Calculated properties

With hybrid DFT (HSE06), we obtain for Al on Si's site next to a vacancy of O in ZrSiO4 (I41/amd) (charge +2, spin 1/2, about C1 symmetry, nucleus: Zr with 8 O at 2.10 to 2.28 Å, 2.24 Å from the atom with the most spin) (remark: the isotropic part is numerically unsure by about 3 MHz; the isotropic part lacks core polarization) an a$_{iso}$(⁹¹Zr) of 9.07 MHz.
Calculations on S on O's site next to a vacancy of O in wurtzite ZnO (P63mc) (charge +1, spin 1/2, about Cs symmetry, nucleus: Zn with 3 O at 1.91 to 1.94 Å, 3.51 Å from the atom with the most spin) with DD-PBE0 on HSE06 geometries (remark: this charge is never the stable one) yield a quadrupole coupling constant of ⁶⁷Zn of 53.0 MHz and a Voronoi spin population of the atom of 0.075 electrons.
With rev-vdW-DF2, we obtain for an ordered monolayer of the amine C4H11N (R-NH2 → RNH2*, R = butyl) on bare Ta(110) (4.35 molecules per nm², 1 per cell) (remark: this kind of calculation missed its lab check; such changes were mostly too negative) a work function change upon coating of -2.76 eV.
With a mean-field microkinetic model on r2SCAN+rVV10//rev-vdW-DF2 (worse than guessing on published processes), we obtain for thermal ALD of Co on Co(0001) from Co(tmeda)Cl2, then HCOOH (doses: 10 Pa for 2 s then 100 Pa for 10 s, with 5 s purges, tmeda: tetramethylethylenediamine) (remark: this model missed its lab check; the model has no sink for the precursor's carbon, so any that stays limits growth; no growth of Co; that may be false, as this functional puts deposition too far uphill) a net Co loading per cycle at T = 300 °C of 0.11 atoms/nm².
With DFT (PBEsol), we obtain for Ti diffusion along the Σ5 (001) twist grain boundary in bcc Mo (remark: the same calculation in r2SCAN missed its lab check) an energy of the segregated solute minus that at its most stable site in bulk Mo of 0.18 eV.
Calculations on a bilayer of GaSe-type GaInS2 (S-In-Ga-S from the bottom) on HfSe2 sliding from AbC AccA to AbC BaaB stacking (anion positions in capital letters, lowest plane first, strained to remove the lattice mismatch) with rev-vdW-DF2 (remark: not checked against measurements; sensitive to the choice of valence shells) yield an interlayer binding energy (in AbC AccA stacking) of 17.78 meV/Å², a sliding barrier height leaving AbC AccA stacking of 20.99 meV per unit cell, a sliding energy barrier per unit area out of AbC AccA stacking of 1.738 meV/Å², a sliding barrier out of AbC BaaB stacking of 7.96 meV per unit cell and an interlayer shear strength (τ$_{max}$) starting from AbC AccA stacking of 354 MPa.
Calculations on silicon-site carbon paired with silicon-site magnesium (C$_\text{Si}$–Mg$_\text{Si}$) in low quartz (silicon(IV) oxide) (lowest-energy configuration for each charge state) with DD-r2SCAN (remark: depends on the cell's size; not checked against measurements) yield a pressure coefficient of the (0/-1) transition level relative to the valence band maximum of 110 meV/GPa and a pressure coefficient of E$_{C}$ − ε(0/-1) of 19 meV/GPa.
With rev-vdW-DF2, we obtain for an ordered monolayer of the carboxylic acid C11H5F17O2 (R-COOH → RCOO* + H*, R = 1H,1H,2H,2H-perfluorodecyl, H* on a surface anion) on bare α-Al2O3(1-102) (2.05 molecules per nm², 1 per cell) (remark: this kind of calculation missed its lab check; such changes were mostly too negative) a vacuum level shift ΔE$_{vac}$ on coating, excluding band bending of -1.11 eV.
With TASK, we obtain for an interstitial H atom close to the interface of a-Al$_{2}$O$_{3}$ with bixbyite-type In$_{2}$O$_{3}$(001) (0.6 Å inside a-Al$_{2}$O$_{3}$ from interface 2, coordinated by 1 O (q = +1) or 2 Al (q = -1)) (remark: one site in one model; shallow levels aren't counted) an energetically favoured charge state throughout the energy gap of In$_{2}$O$_{3}$ in the bixbyite structure of 1 e.
With LC-ωPBE-D3(BJ)/SMD//B3LYP-D4 with no outer waters and a literature proton hydration energy, we obtain for the formation of [Ru(C$_{3}$H$_{2}$O$_{4}$)$_{2}$(OH)(H$_{2}$O)]²⁻(aq) and H⁺(aq) from [Ru(C$_{3}$H$_{2}$O$_{4}$)$_{2}$(H$_{2}$O)$_{2}$]⁻(aq) (ligand, in any protonation state: malonate) (remark: the same calculation in ωB97M-V/SMD missed its lab check; the method's mean absolute error on like measurements is 4.1 log units) a negative base-10 logarithm of the acid dissociation constant at 25 °C of 7.4.
Calculations on the ligand transfer F* + AlCl2(CH3) → Cl* + AlFCl(CH3), which hands Cl to a top Sn atom (originally bonded to 6 F) on SnF$_{4}$ surface with (001) orientation (simulation cell with a 1.65 nm² cross-section parallel to the surface) with r2SCAN+rVV10 yield a Bader charge of the reacting Sn at the TS of 2.72 e, a Bader charge of the reacting F at the TS of -0.79 e, a Bader charge of the reacting Al at the TS of 2.44 e and a Bader charge of the reacting Cl at the TS of -0.54 e.
With ωB97X-D3(BJ), we obtain for the gas-phase oxidative addition of HF to RhCl(CO) to form RhHClF(CO) a molar reaction entropy Δ$_{r}$S at T = 298 K and p = 1 bar of -127.1 J/(mol K) and a ΔZPE of reaction of 4.3 kJ/mol.
With transition-state theory with Eckart tunneling on PW6B95-D3(BJ)//ωB97X-D3(BJ), we obtain for InF$_{3}$ + CH$_{3}$SH → In(CH$_{3}$S)F$_{2}$ + HF (gas-phase protonolysis) (remark: the same calculation in ωB97M-V missed its lab check on rates; in ωB97M-V at 300 °C it's limited by collisions, so only an upper bound; overstated, as the saddle lies below the reactants) a log10 of the high-pressure-limit rate constant (cm³ molecule⁻¹ s⁻¹) at 100 °C of -9.4, a log10 of the high-pressure-limit rate constant (cm³ molecule⁻¹ s⁻¹) at 200 °C of -9.4, a log10 of the high-pressure-limit rate constant (cm³ molecule⁻¹ s⁻¹) at 300 °C of -9.4 and a log10 of the high-pressure-limit rate constant (cm³ molecule⁻¹ s⁻¹) at 400 °C of -9.5.
Calculations on SiHCl3 adsorbed on Ni/Si-terminated NiSi(111) precovered with 2.6 PF3 per nm² (1.16 nm² cell) with RPBE//rev-vdW-DF2 (remark: the same calculation in rev-vdW-DF2 missed its lab check on clean surfaces) yield a binding energy to the surface (negative if bound) of 0.27 eV and a ΔE$_{ads}$ relative to the clean surface (positive = weaker adsorption) of 0.06 eV.
With r2SCAN with half a core hole, we obtain for an O atom (neighbours Zn at 1.89 Å (which has 4 O), Zn at 1.90 Å (4 O), In at 2.19 Å (5 O); 3.12 Å from the defect) at an O vacancy (charge 0; the missing O was bonded to 2 In and 2 Zn; nearest metals Zn at 1.5 Å, Zn at 1.6 Å, In at 2.3 Å, In at 2.6 Å and Zn at 2.9 Å) in amorphous indium-zinc oxide (1:2 In:Zn) (spectrum broadened by 1 eV, photon energies calibrated using the experimental ZnO peak) (remark: not checked against measurements; a learned potential made the glass) a σ$_{peak}$ (O K-edge absorption, 1st of 3 peaks) of 0.99 Mb, an O K-edge absorption cross section at the 2nd of 3 peaks of 0.74 Mb and a photoabsorption cross-section σ at the 3rd of 3 O K-edge peaks of 0.60 Mb.
Calculations on the reaction HCl(g) → HCl(surface, split or whole) on hydroxylated MgO(111) with 13.1 bridging OH/nm², plus 2.2 adsorbed HCl/nm² (simulation cell with a 0.92 nm² cross-section parallel to the surface) with HSE06//r2SCAN+rVV10 (remark: not checked against measurements) yield a mean reaction energy between zero coverage and this coverage of -0.73 eV and a mean energy change of the reaction on going from 1.1 nm⁻² to this coverage of -0.53 eV.
Calculations on AlH(CH$_{3}$)$_{2}$* ⟶ AlH(CH$_{3}$)* + CH$_{3}$* on Al/Ir-terminated IrAl(110) with an Cl areal density of 7.8 atoms per nm² (1.02 nm² of surface per periodic cell) with r2SCAN+rVV10//rev-vdW-DF2 (remark: the same calculation in rev-vdW-DF2 missed its lab check on clean surfaces' barriers; the saddle has no imaginary mode on a rigid slab; the surface itself rearranges; the layer rearranges into a higher form than its reference, and a lower one may exist; the barrier may be too low, as DFT didn't follow the whole path; it binds differently on the clean surface) yield a transition-state destabilization relative to the clean surface, both energies referenced to the gas (positive = less stable) of 1.43 eV.
Calculations on titanium-site technetium (Tc$_\text{Ti}$) in antiferrodistortive strontium titanium trioxide (charge +2, spin 1/2, about C1 symmetry, nucleus: Sr with 12 O at 2.65 to 2.87 Å, 3.42 Å from the atom with the most spin) with r2SCAN on HSE06 geometries (remark: some of the distortion may be the host's own; the isotropic part lacks core polarization) yield an a$_{iso}$(⁸⁷Sr) of -1.08 MHz and a b(⁸⁷Sr) (hyperfine convention A∥ = a + 2b) of -0.16 MHz.
Calculations on the reaction (CH3)3CNH2* → CH3C(CH2)(CH3)NH2* + H* on Ru(0001) precovered with 1.3 dmbd per nm² (1.59 nm² cell, dmbd: 2,3-dimethylbutadiene) with optB88-vdW//rev-vdW-DF2 (remark: the same calculation in rev-vdW-DF2 missed its lab check on clean surfaces' barriers; the clean surface's cell may differ in width) yield a transition-state destabilization relative to the clean surface, both energies referenced to the gas (positive = less stable) of 0.28 eV.
Calculations on gallium-site molybdenum (Mo$_\text{Ga}$) in cubic ordered Ga$_{0.875}$Al$_{0.125}$As (No. 216) (ordered alloy, Wyckoff position 4a, coordinated by 4 As at an average distance of 2.46 Å) with hybrid DFT (HSE06) yield an emission linewidth at 300 K for hole capture by the 0 charge state of 0.23 eV.
With r2SCAN+rVV10 on r2SCAN geometries, we obtain for an extra Mn atom in porous organosilicate glass (SiCOH) with two methyl groups to three Si (charge 0, mean over cells' lowest sites) (remark: not checked against measurements; the glass is a bond-switching model) an E$_{sol}$ (ref. bulk Mn) of 2.28 eV and a solution energy referenced to the isolated Mn atom of -1.17 eV.
With harmonic transition-state theory on RPBE//rev-vdW-DF2, we obtain for the reaction Co(acac)2* → Co(acac)* + acac* on Si-terminated CoSi2(111) precovered with 2.7 acac per nm² (1.49 nm² cell, acac: acetylacetonate) (remark: an adsorbed state may be short-lived; the barrier may be far too high, as the path may not begin at the reactant's lowest pose; the layer rearranges into a higher form than its reference, and a lower one may exist; the search may have missed a lower arrangement of the layer; may be too fast, as any rise to the separated fragments isn't counted; the reactant is unbound in this method, so this means little) a log10 of the forward rate coefficient in s⁻¹ at 200 °C of -31.8, a log10 of the forward rate coefficient in s⁻¹ at 300 °C of -24.4 and a log10 of the forward rate coefficient in s⁻¹ at 400 °C of -19.3.
With r2SCAN on HSE06 geometries, we obtain for zinc-site lithium paired with indium-site tungsten (Li$_\text{Zn}$–W$_\text{In}$) in monoclinic InGaZnO$_{4}$ (indium gallium zinc oxide) (No. 10) (Ga and Zn ordered in rows, charge +1, spin 1/2, on the In site with 6 O at a mean 2.19 Å, about C1 symmetry, nucleus: Zn with 4 O at 1.94 to 2.06 Å, 3.51 Å from the atom with the most spin) (remark: sensitive to the k-mesh; the isotropic part lacks core polarization) a ⁶⁷Zn Fermi contact parameter a of 4.94 MHz and an axial component (A∥ − A$_{iso}$)/2 of the ⁶⁷Zn hyperfine tensor of 0.29 MHz.
With PBEsol ΔSCF on r2SCAN+rVV10 geometries, we obtain for an F atom (in ClF2; bonded to Cl; F-Cl 1.71 Å) of reacted ClF3 (split into ClF2 (on O) and F (on Hf)) on fluorinated monoclinic HfO2(001), with 7.6 bridging F per nm² (coverage 0.95 per nm²) (remark: its lab check passed, but had no case like this; one of several forms of this termination; the surface is metastable, as it has a lower form; other products may be lower) a F 1s BE (vs. E$_{vac}$ of the adsorbate-free surface, one-point calibration to experiment) of 690.43 eV.
Calculations on an Be atom inserted into amorphous Ti$_{47}$N$_{33}$O$_{20}$ (initial guess: largest voids, structure relaxed, mean across sites) with RPBE on r2SCAN geometries (remark: the same calculation in r2SCAN missed its lab check; a learned potential made the glass; the glass settled further at some sites; single hops understate the barrier to diffusion) yield a lowest hopping barrier (single jump) of 0.84 eV and a solution energy at the transition state of the lowest-barrier hop (bulk Be reference) of 0.84 eV.
Calculations on a slab model of the orthorhombic Pca21 Hf$_{0.5}$Zr$_{0.5}$O$_{2}$ (001) surface (free-standing, 6 cation layers) (P ∥ c, Hf/Zr layer-ordered, 1×2 supercell, passivated by 2 OH⁻ on the +P face and 2 H⁺ on the −P face, 2 Ga_Hf + 1 V_O per 53 Å², dopants in the top cation layer of the +P face) with r2SCAN on r2SCAN+rVV10 geometries (remark: the same calculation in r2SCAN+rVV10 missed its lab check; the doped film is only metastable with the dopants in the middle; includes a lasting rearrangement of the host with the dopants in the middle; includes a rearrangement of a face with the dopants in the middle) yield an E$_{seg}$(Ga) vs. slab center, negative means segregation is favored of -0.603 eV per Ga.
With PBEsol on HSE06 geometries, we obtain for arsenic-site nitrogen paired with hydrogen in an interstitial position (N$_\text{As}$–H$_\text{i}$) in zinc-blende gallium monoarsenide (charge 0, spin 1/2, about C3v symmetry, nucleus: As with 4 Ga at 2.45 to 2.46 Å, 10.3 Å from the atom with the most spin, mean of 3 alike) (remark: the isotropic part lacks core polarization; in a test radical the isotropic part was over 25% off the all-electron value) an isotropic part of the ⁷⁵As hyperfine interaction of 13.2 MHz and an axial component T of the As-75 hyperfine tensor (A∥ = a$_{iso}$ + 2T) of 0.40 MHz.
Calculations on indium-site tin paired with indium-site zinc (Sn$_\text{In}$–Zn$_\text{In}$) in bixbyite diindium trioxide (No. 206) (charge +1, spin 1/2, on the In site with 6 O at a mean 2.19 Å and the In site with 6 O at a mean 2.19 Å, about C1 symmetry, nucleus: In with 6 O at 2.15 to 2.19 Å, 2.17 Å from the atom with the most spin) with hybrid DFT (HSE06) (remark: a lower, rearranged state exists; the isotropic part lacks core polarization) yield an A(¹¹⁵In) principal value (smallest in magnitude) of -114 MHz, a ¹¹⁵In A-tensor principal component (middle in magnitude) of -117 MHz and a ¹¹⁵In hyperfine A-tensor eigenvalue with the largest absolute value of -125 MHz.
Calculations on a C atom (in C4F3; bonded to C and F, and to O of the surface; C-C 1.34 Å, C-F 1.36 Å, C-surface O 1.26 Å) of reacted hexafluorobutadiene (split into 3 × F (on La) and C4F3 (on La and O)) on pristine (0001) facet of hexagonal-phase La$_{2}$O$_{3}$ (at a coverage of 0.83/nm²) with r2SCAN on r2SCAN+rVV10 geometries (remark: other products may be lower; a little less sure, as it converged slowly) yield an atoms-in-molecules (AIM) charge on C with the core vacancy present and its charge counted of 0.21 e and an adsorbate's uptake of Bader electrons in response to core ionisation (overstates the charge transfer) of 0.90.
Calculations on oxygen-site chlorine paired with zirconium-site tantalum (Cl$_\text{O}$–Ta$_\text{Zr}$) in monoclinic zirconium(IV) oxide (charge 0, spin 1, on the O site with 3 Zr at a mean 2.09 Å, about C1 symmetry, nucleus: O with 1 Ta at 2.10 Å and 3 Zr at 2.14 to 2.27 Å, 2.1 Å from the atom with the most spin) with hybrid DFT (HSE06) yield a ¹⁷O isotropic hyperfine coupling constant of 0.66 MHz, an anisotropic ¹⁷O hyperfine coupling constant b (A∥ = a + 2b) of -3.24 MHz, a nuclear quadrupole coupling constant of ¹⁷O of -1.05 MHz, an asymmetry parameter η of 0.28, a Voronoi spin population of the atom of 0.092 electrons and a PAW-sphere p spin population of the atom of 0.022 electrons.
Calculations on a silicon dangling bond back-bonded to three silicon atoms near the interface of HfSiO$_{4}$ with Si(001) (0.6 Å into the Si from interface 1, the upper (001) face of Si against HfSiO4, total charge 0, reaction: Si• + H2S → Si-SH + H) with r2SCAN+rVV10 (remark: one path at one site in one model; the released atom ends up bonded, not free; an end point may not be fully relaxed; the path dips below its start; not checked against measurements) yield an energy change from the isolated neutral dangling bond and gaseous H$_{2}$S to the initial state of 0.02 eV.
Calculations on P63mc ZnO containing 1.2×10²¹ cm⁻³ of Mn_Zn substitutional defects (2.78% of Zn sites) (regularly spaced neutral dopants, constrained to the pristine r2SCAN cell, no SO coupling) with HSE06 on r2SCAN geometries (remark: not checked against measurements; the valence band edge is ill-defined) yield a ⟨E⟩ of the spin-majority Mn d level in the valence band w.r.t. the valence band top of -0.23 eV, a bottom of the majority-spin Mn d level in the valence band (above the valence band edge) of -0.27 eV, an upper edge of the majority-spin Mn d band in the valence band, relative to the VBM of -0.15 eV, a Mn d level filling (majority spin, valence band) of 100 % and a share on Mn of the majority-spin Mn d level in the valence band of 29 %.